Simulation summary

* hydroxylated monoclinic HfO2(001), with 7.6 bridging OH per nm², band of the Hf-O stretch of O bonded to Hf and Mo (mixed with the antisymmetric Hf-O stretch of OH bonded to two Hf; one mode per cell) at the reacting site after the step O-H* + MoO2Cl2 → O-MoO2Cl* + HCl, 1.1 nm² cell: DFT-PBEsol (remark: such values missed their lab check in r2SCAN+rVV10; the product may have lower forms; less sure, as it couples to atoms that were held) harmonic frequency 410 cm-1
* monoclinic Ga2O3, C–C complex (CO–CO), charge +1, at a 3-fold site of O, Ci symmetry, local vibrational mode: the only one, mainly a stretch of C-C: PBEsol at r2SCAN's lattice (remark: its lab check passed, but had no case like this) harmonic vibrational frequency 1612 cm-1
* hydroxylated (101) face of α-cristobalite SiO2 with 4.9 OH nm⁻² present as single silanols, band of the antisymmetric N-C stretch of CH3 bonded to N (mixed with the rock of CH3 bonded to N; one mode per cell) at the reacting site before the step O-Hf(C5H5)(NMe2)(OH)* + H2O → O-Hf(C5H5)(OH)2* + HNMe2 (earlier: HfCp(NMe2)3 binds at O-H and loses NMe2 as HNMe2, then H2O replaces the grafted group's NMe2 with OH, releasing HNMe2), supercell cross-section 1.6 nm²: DFT-PBEsol (remark: such values missed their lab check in r2SCAN+rVV10) harmonic frequency 1148 cm-1
* a-InGaZnO4 (6.9 OH/nm²), band of the rock of CH3 bonded to N (the 3rd highest in wavenumber of 4 such; one mode per cell) at the reacting site before the step O-H* + O-SiMe2(NMe2)* → (O)2SiMe2* + HNMe2 (earlier: SiMe2(NMe2)2 binds at O-H and loses NMe2 as HNMe2), supercell cross-section 1.2 nm²: DFT-PBEsol (remark: such values missed their lab check in r2SCAN+rVV10; one small patch, and a learned potential made the glass) harmonic frequency 1074 cm-1
* β-Si3N4(0001) with 6.0 NH2/nm² and 6.0 NH/nm², band of the wag of NH2 bonded to Hf and Si (mixed with the Si-N stretch of NH2 bonded to Hf and Si; the 4th highest in wavenumber of 4 such; one mode per cell) at the reacting site after the step N-H* + HfI4 → N-HfI3* + HI, supercell cross-section 1.5 nm²: r2SCAN+rVV10 (remark: such values missed their lab check in r2SCAN+rVV10; the product may have lower forms; less sure, as it couples to atoms that were held) harmonic frequency 786 cm-1
* hafnium zirconium oxide (HfZrO4) (space group Pc), La–H complex (La_Hf–H_i), polar orthorhombic phase, Hf and Zr in alternate (001) planes, charge -2, C1 symmetry, local vibrational mode: the 2nd highest of 3: RPBE at r2SCAN's lattice harmonic vibrational frequency 1119 cm-1
* zinc-blende GaAs (space group F-43m), O–H complex (O_As–H_i), charge +2, Cs symmetry, local vibrational mode: the 2nd highest of 5, a bend or wag of H across its bond to O: RPBE at r2SCAN's lattice harmonic mode frequency ω (64-site supercell, Brillouin zone sampled at one point) 949 cm-1
* H-passivated Si(100)-2×1 surface made up of H–Si–Si–H dimers, band of the wag of H bonded to Ru and Si (one mode per cell) at the reacting site after the step Si-H* + Ru(EtCp)(dmpd) → Si-Ru(EtCp)* + Hdmpd (dmpd = 2,4-dimethylpentadienyl), supercell cross-section 1.2 nm²: rev-vdW-DF2 (remark: the product may have lower forms) harmonic frequency 517 cm-1
* pristine Ru(0001), band of the bend of SiH bonded to three Ru (the higher in wavenumber of 2 such; one mode per cell) at the reacting site after the step SiH3(NiPr2) → SiH3* + NiPr2*, supercell cross-section 1.0 nm²: rev-vdW-DF2 (remark: such values missed their lab check in r2SCAN+rVV10; the product may have lower forms) harmonic frequency 579 cm-1
* wurtzite GaN (space group P63mc), B–Sn complex (BGa–SnGa), charge +1, C1 symmetry, local vibrational mode: the 2nd highest of 7: RPBE at r2SCAN's lattice (remark: may lie within the host's longitudinal optical band) harmonic vibrational frequency 756 cm-1
* diamond-cubic Ge (space group Fd-3m), Al–N complex (AlGe–NGe), at the measured lattice, charge -2, Cs symmetry, local vibrational mode: the 2nd highest of 5: DFT-HSE06 (remark: the cell may be too small) harmonic mode frequency ω (64-site supercell, Brillouin zone sampled at one point) 601 cm-1
* alpha-Al2O3 (space group R-3c), C–Mg complex (CAl–MgAl), charge +3, C1 symmetry, local vibrational mode: the 2nd highest of 3: RPBE at r2SCAN's lattice (remark: its lab check passed, but had no case like this; the ground state's spin is unsure) harmonic vibrational frequency 1334 cm-1